Calculated properties

orthorhombic RuCoAl in Cmcm, no. 63, -1.6% isotropic strain within the (001) plane
functional: PBEsol+DMFT
calculated band-gap energy: 0.00 eV

Si3C in Imm2
functional: GFN1-xTB (tight binding)
remark: without LO-TO splitting
maximum zone-center phonon frequency (no LO-TO splitting): 557 cm^-1

tetragonal SrAg₂Te₂ in I4/mmm, no. 139
functional: vdW-DF3-opt2
volume: 27.2 Å^3/atom

tetragonal MgAs₂ in I4₁22, no. 98
functional: DFT (PBEsol)
calculated band-gap energy: 0.73 eV

hexagonal LaCu in P6₃/mmc, no. 194
functional: rSCAN
calculated band-gap energy: 0.00 eV

orthorhombic SrPbTi₂O₆ in Pmm2, no. 25, lattice parameters set to CaPbTi₂O₆ values
functional: HSE06 hybrid DFT
average nearest-neighbour interatomic distance: 1.969 Å
mean bond length between the Sr site and its 8 nearest neighbours: 2.594 Å

rhombohedral Ti₂CoAl₃ in R3̄m, no. 166
functional: r2SCAN meta-GGA
minimum optical phonon frequency ω_min at the Γ point (imaginary modes negative): 116.7 cm^-1

Pb5S2Se3 in I4/mmm, -1.5% biaxial strain in the (001) plane
functional: DSH+SOC
remark: doubtful: the gap is so narrow that the bands may be crossed or inverted
calculated minimum direct band gap: 0.105 eV